r2SCAN meta-GGA predicts that the Ca-Au-Pb compound Ca3Au2Pb3 (No. 189) has an interband imaginary permittivity ε″ at 3 eV of 8.5 and an interband imaginary permittivity ε″ at 5 eV of 5.8.
r2SCAN meta-GGA gives the Y-Mg-Pd compound Y5MgPd6 (No. 71) an interband imaginary permittivity ε″ at 0.5 eV of 83, an interband imaginary permittivity ε″ at 0.75 eV of 30, an interband imaginary permittivity ε″ at 1 eV of 22, an interband imaginary permittivity ε″ at 1.25 eV of 18, an interband imaginary permittivity ε″ at 1.5 eV of 12 and an interband imaginary permittivity ε″ at 2 eV of 6.0.
r2SCAN meta-GGA predicts that WMo4Si3 (tungsten molybdenum silicide) (No. 140) has an interband imaginary permittivity ε″ at 3 eV of 19 and an interband imaginary permittivity ε″ at 5 eV of 12.
r2SCAN meta-GGA gives the Zn-Ga-Al compound ZnGa7Al4 (No. 2) an interband imaginary permittivity ε″ at 0.5 eV of 227, an interband imaginary permittivity ε″ at 0.75 eV of 111, an interband imaginary permittivity ε″ at 1 eV of 73, an interband imaginary permittivity ε″ at 1.25 eV of 54, an interband imaginary permittivity ε″ at 1.5 eV of 41 and an interband imaginary permittivity ε″ at 2 eV of 16.